Formula; Symmetry; Case; Theory; Remark; Result
polar orthorhombic (Pca21) ZrO2 with Ce on 6.25% of the cation sites; -; clamped to the polar phase's (001) plane at +1% biaxial strain, in its own lowest orientation, one quasi-random Zr30Ce2O64 cell; GGA-PBEsol; not checked against measurements; "min(a_pc, b_pc, c_pc) 5.047 angstrom; intermediate pseudocubic lattice constant 5.128 angstrom; longest edge of the pseudocubic cell 5.326 angstrom"
SiClI3 adsorbed on Ni/Si-terminated NiSi(111); -; -; optB88-vdW//rev-vdW-DF2; the same calculation in rev-vdW-DF2 missed its lab check; "adsorption energy (negative values indicate binding) -0.87 eV; formation energy w.r.t. HCl(g) + SiH₄(g) + HI(g) + H₂(g) -3.71 eV"
fluorinated rutile SnO2(110), with 4.7 terminal F and 4.7 bridging F per nm²; -; etch step *SnF + HF(g) → *SnF-F + H (on 1 O) (HF splitting its H-F bond), 1.29 nm² cell; transition-state theory on rev-vdW-DF2//r2SCAN+rVV10; "not checked against measurements; sensitive to the slab's thickness"; "log10(r/s⁻¹) for barrier crossing per vacant site from the gas at 1 Torr and 25 °C -18.4; log10(r/s⁻¹) for barrier crossing per vacant site from the gas at 1 Torr and 250 °C -9.8; log10(r/s⁻¹) for barrier crossing per vacant site from the gas at 1 Torr and 600 °C -5.1; log₁₀[k(25 °C)/s⁻¹] for reaction from the adsorbed complex -13.3; log₁₀[k(250 °C)/s⁻¹] for reaction from the adsorbed complex -2.6; log₁₀[k(600 °C)/s⁻¹] for reaction from the adsorbed complex 3.0"
polar orthorhombic (Pca21) Hf₀.₅Zr₀.₅O₂ with Ti on 6.25% of the cation sites; -; (001)-oriented film at +2% biaxial strain, single Hf₁₅Zr₁₅Ti₂O₆₄ special quasirandom structure; r2SCAN+rVV10; -; "calculated density 7.831 g/cc; effective polar phonon frequency 279 1/cm"
the gas-phase dissociation AgCl(PMe3) → Ag(PMe3) + Cl; -; -; B2GP-PLYP-D3(BJ)//ωB97X-D3(BJ); not checked against measurements; dissociation energy at 0 K 4.54 eV
splitting of adsorbed CN into adsorbed carbon and nitrogen atoms on the rhodium (111) surface already carrying 4.0 carbon atoms per square nanometer; -; 1.01 nm² surface supercell; RPBE//rev-vdW-DF2; "not checked against measurements; the layer rearranges into a higher form than its reference, and a lower one may exist"; reaction energy at infinite separation of the adsorbed species 0.33 eV
gaseous XeF; -; name: xenon monofluoride; ωB97X-D3(BJ); -; distance between the xenon and fluorine atoms 2.379 angstrom
first transition state in the aqueous oxidation of the Si-Si bond of Si(SiH3)F2-SiH3 (a cluster model of silicon) by H2O2 with H3O⁺; -; "3 further explicit waters, etchant at 1 mol/L, its parts already together, multistep oxidation; at this point: Si-O forms and H transfer"; B3LYP-D4/C-PCM; -; "Si-Si bond distance (bond to the leaving group) 2.353 angstrom; magnitude of the imaginary frequency ν‡ 302 1/cm; forming Si–O bond distance 1.931 angstrom; entering group–reaction centre–leaving group angle 91 °"
amorphous indium gallium oxide (In:Ga = 1:5 in atomic ratio) with interstitial hydrogen; -; site mean; DD-PBE0; "a learned potential made the glass; not checked against measurements; leaves out levels buried in the valence band, so may be too shallow; some of its traps are shallow in r2SCAN, and may ionise in a larger cell"; filled Kohn-Sham defect level relative to the conduction band minimum (charge -1, as a hydroxyl beside two trapped electrons) -2.67 eV
gaseous GeCl2(OEt)⁻; -; singlet, anion of: dichloro(ethoxo)germanium; ωB97X-D3(BJ); -; "centre-to-ligand Ge–Cl distance 2.335 angstrom; distance between the germanium and oxygen atoms 1.826 angstrom; angle subtended at Ge by two Cl atoms 96 °; angle subtended at Ge by Cl and O 97 °"
Ag; #225; freestanding 3.05-nm-thick (110)-oriented thin film, conduction along [001] at 300 K, 21 atomic planes thick; RPBE on rescaled r2SCAN geometries; not checked against measurements; "Sharvin conductance per width G_Sh/W at a Fermi-level offset of -0.2 eV 27.3 G₀/nm; Sharvin conductance per width G_Sh/W at a Fermi-level offset of -0.1 eV 27.6 G₀/nm; Sharvin conductance per width G_Sh/W at a Fermi-level offset of +0.1 eV 29.3 G₀/nm; Sharvin conductance per width G_Sh/W at a Fermi-level offset of +0.2 eV 29.2 G₀/nm"
Pt; #225; freestanding [110]-oriented nanowire, 1.95 nm in diameter,, longitudinal transport at 300 K, 55 atoms per period; RPBE on rescaled PBEsol geometries; "not checked against measurements; the k-mesh may miscount a channel"; "conductance in the ballistic limit 51.4 G₀; G_ballistic/A 1.28 ×10¹⁵ S/m²; ballistic conductance per unit area relative to bulk 0.639; relative conductivity σ/σ_bulk (constant-τ approximation, same τ for both) 0.422"
ethylbenzene-covered Ru(10-15); -; 1.35 nm² cell, PhEt: ethylbenzene; rev-vdW-DF2; "not checked against measurements; a forced packing, past saturation"; average binding energy per adsorbate at 4.4 per nm², with negative meaning bound -0.34 eV
the gas-phase reaction MoCp(CO)2(NO) → MoCp(CO)(NO) + CO; -; -; a collision-limit estimate on PBE0-D3(BJ) with Lindemann falloff; "not checked against measurements; a ground state's spin is unsure"; log10 of an upper bound on the rate constant in s⁻¹ at 300 °C, in 100 Pa of N₂ -2.7
monoclinic HfO₂; #14; Al–N defect pair (Al(Hf)–N(O)), charge -1, spin 1/2, on the O site with 3 Hf at a mean 2.08 Å, about C1 symmetry, nucleus: O with 1 Al at 1.85 Å and 2 Hf at 2.02 to 2.12 Å, 2.73 Å from the atom with the most spin; HSE; this charge is never the stable one; "¹⁷O HFC principal value A_ii (lowest in magnitude) -3.71 MHz; principal component of A(¹⁷O) with the second-largest magnitude -3.76 MHz; largest-magnitude principal value of the ¹⁷O hyperfine tensor -12.2 MHz; A_iso^core(¹⁷O) 2.01 MHz"
Ba-alloyed SrTiO₃ perovskite with 1 Ba on the Sr sublattice per 4 formula units; -; (110) film at -2% biaxial strain, space group Pmm2, pseudocubic axes a ≤ b, single domain at 0 K and fixed strain; r2SCAN+rVV10 with PBEsol's Born charges and ε∞; "this method missed its lab check; functionals disagree on how polar it is; for one orientation of the dopants; seems to include a switch that may be irreversible; the cell is polar, so this may be a frozen ferroelectric's response; its symmetry isn't settled; omits the quantum motion that keeps real SrTiO3 non-polar"; "effective out-of-plane k value over ±1 MV/cm 331; induced out-of-plane polarisation at a field of 1 MV/cm, in the stiffer sense 7.08 μC/cm²; dielectric energy storage density under 1 MV/cm perpendicular to the film for the stiffer field sign 3.17 J/cm³"
gas-phase reaction SiH3Me → SiH2 + CH4; -; -; r2SCAN-D4//PBE0-D3(BJ); -; heat of reaction at 298 K (ΔH, negative if exothermic) 239.8 kJ mol⁻¹
cyclo[C(CH₂CH₃)CH₂CH₂CH₂CH]* on Al/Ni-terminated NiAl(110); -; -; r2SCAN+rVV10//rev-vdW-DF2; the same calculation in rev-vdW-DF2 missed its lab check; "adsorption energy (negative values indicate binding) -0.75 eV; ΔE_form (ref. CH₄(g) and H₂(g)) 5.91 eV"
amorphous HfF4; -; reaction Hf* + 4 F* + 4 SiI4(g) → Hf vacancy + HfI4(g) + 4 SiFI3(g) at a top Hf atom (originally bonded to 6 F), 1.39 nm² cell; RPBE//r2SCAN+rVV10; "r2SCAN+rVV10 missed its lab check on which materials etch; one site of one small amorphous model"; overall reaction energy, normalised to the number of atoms removed 0.26 eV
non-crystalline SiBCN with 8 atom % H (represented by Si₂₈B₂₄N₅₄C₈H₁₀); -; reaction B-N + H2O → B-OH + H-N of one molecule with one B-N bond, after reaction at a single typical 1.43 Å bond, target B originally 3-fold coordinated by N, leaving N 3-fold by B at 111° and 123° to the bond; r2SCAN+rVV10; "the glass is a bond-switching model; the attacked bond doesn't fully break"; "attacked-B Bader charge 2.33 e; atoms-in-molecules (AIM) net charge of the leaving nitrogen -1.96 e; Bader charge of the oxygen from the molecule -1.44 e; QTAIM charge of the transferred H atom 0.43 e"
interstitial H₂ in amorphous In-Zn-O (In:Zn = 1:1); -; mean over sites beside voids; HISS; "a learned potential made the glass; not checked against measurements"; "minimum energy barrier for a single hop from H₂ to one H on a metal atom plus a hydroxyl, charge 0 0.51 eV; lowest E_m (single H₂ hop, q = 0) 1.07 eV"
wurtzite Al₀.₆₇Sc₀.₃₃N co-doped with Mg (2.08% of cation sites) and Ti (2.08% of cation sites); -; 0 GPa, Al₃₀Sc₁₆TiMgN₄₈ quasirandom supercell, single configuration; r2SCAN+rVV10; this method missed its lab check; "in-plane optical dielectric constant (perpendicular to c) 5.05; ε∞ (E ∥ c) 5.33"
Si-Si bond cleavage in SiF₃-SiH₃ (a cluster model of silicon) by OH⁻ in aqueous solution; -; 3 additional explicit water molecules, 1 M etchant, associative mechanism; LC-ωPBE-D3(BJ)/SMD//B3LYP-D4; "this method missed its lab check; the change with temperature is unreliable"; base-10 logarithm of the per-bond Eyring rate in s⁻¹ at 80 °C and an etchant concentration of 1 mol L⁻¹ -0.7
gaseous PtH; -; name: platinum monohydride; binary-encounter-Bethe (BEB) theory on Hartree-Fock orbitals with an ωB97M-V threshold; "not checked against measurements; its ionization threshold is unsure; Hartree-Fock's electronic state may differ from DFT's"; "Maxwellian electron-impact ionization rate coefficient at T_e = 2 eV 3e-16 m³/s; Maxwellian electron-impact ionization rate coefficient at T_e = 3 eV 2.2e-15 m³/s; Maxwellian electron-impact ionization rate coefficient at T_e = 5 eV 1.3e-14 m³/s; Maxwellian electron-impact ionization rate coefficient at T_e = 10 eV 5.9e-14 m³/s"